DFT results

EV93 predicts that Cl₆PdS₂ (No. 2) (pressure: 4 GPa) has a calculated minimum direct band gap of 1.401 eV.
r²SCAN predicts that HfSe₄Ti (No. 10) (remark: doubtful: the gap is so narrow that the bands may be crossed or inverted) has a calculated minimum direct band gap of 0.230 eV.
HSEsol+SOC predicts that zinc diarsenide (No. 33) has a calculated minimum direct band gap of 1.854 eV. As measured, ZnAs2 (P21/c) has a band gap of 0.92 eV.
r²SCAN gives rock-salt cadmium sulfide (-0.5% uniaxial deformation along [111]) a calculated minimum direct band gap of 2.306 eV. In experiments on unstrained CdS (wurtzite, P63mc), the band gap is 2.5 eV.
M08-HX gives Ba2AuSb (Fm-3m) (+3% biaxial strain in the (001) plane) a calculated minimum direct band gap of 3.140 eV.
DFT-LDA gives Al₂GaP₃ (No. 44) (-2% uniaxial deformation along [100]) a calculated minimum direct band gap of 1.721 eV.
GGA-PBEsol predicts that Sc3In2N5 (Immm) has a calculated minimum direct band gap of 1.080 eV.
r²SCAN predicts that O₃PtSr (No. 74) has a calculated minimum direct band gap of 0.418 eV.